Formula & Symmetry & System & Method & Remark & Result & measured \\
\hline
Y2Ag2Al3 & C2/m & - & PET-OMat-S (machine-learned potential) & - & cell volume per atom 20.7 Å³/atom & - \\
Pb$_{3}$Cu$_{2}$O$_{5}$ & Immm, orthorhombic & - & DFT (LDA) & doubtful: it includes the strain energy of another functional's geometry & ΔH$_{f}$ -1.02 eV/atom & - \\
SrPt$_{4}$Sn & F$\bar{4}$3m, cubic & at the lattice parameters of SrAu$_{4}$Sn & DFT-r2SCAN & - & DOS within ~0.2 eV of E$_{F}$ 0.589 states/eV per atom & - \\
SC16 gallium arsenide & Pa$\bar{3}$, cubic & - & PET-OMat-S (machine-learned potential) & - & empirically predicted hardness H$_{V}$ 5.467 GPa; longitudinal sound velocity v$_{l}$ (polycrystalline) 4.368 km s⁻¹; transverse sound velocity v$_{t}$ of the polycrystalline aggregate 2.572 km s⁻¹; θ$_{D}$ from elastic constants 303.1 K & GaAs (F-43m): longitudinal speed of sound = 5.12 km/s, transverse speed of sound = 3.35 km/s (single crystal, 300 K, piezoelectrically active shear mode); GaAs (cubic, F-43m): Debye temperature = 344 K; GaAs (sphalerite, F-43m): Knoop hardness = 7.5 GPa (single crystal, 25 g load, varies with orientation) \\